Computed values

When CaMg14MnO16 (P4/mmm) is calculated with r2SCAN+U, the ΔH_f is -2.95 eV/atom. We ran r2SCAN on Ge2RuSc2 (P4/mbm, tetragonal) and found that its ΔH_f is -0.85 eV/atom. We ran r2SCAN on Cs3RbMg2Pb2 (Pm) and found that its ΔH_f is -0.24 eV/atom. When KCrH4 (P-1) is calculated with r2SCAN, the ΔH_f is -0.18 eV/atom.